First-principles data

According to r2SCAN on r2SCAN+rVV10 geometries, anatase TiO2 (101) (bulk I41/amd, free-standing slab, 6 cation layers) (2×1 in-plane supercell, bare slab, 2 Sm replacing Ti plus 1 O vacancy in a 39 Å² cell, dopants in the topmost cation layer) (remark: not checked against measurements) has a solution energy (taking up bixbyite Sm2O3 and giving off rutile TiO2) of 0.563 eV per Sm and a change on doping in the vacuum-level step (face near the dopants minus far face) of -1.55 eV. According to LDA on r2SCAN+rVV10 geometries, a slab model of the orthorhombic Pca21 Hf0.5Zr0.5O2 (001) surface (free-standing, 6 cation layers) (polarization along c, alternating Hf and Zr planes, 1×2 surface cell, 2 × (OH⁻ on +P, H⁺ on −P), 2 Sm on Hf sites and 1 O vacancy per 53 Å² cell, dopants in the surface cation layer on the +P side) (remark: not checked against measurements; includes a lasting rearrangement of the host) has a solution energy (taking up bixbyite Sm2O3 and giving off monoclinic HfO2) of -0.520 eV per Sm.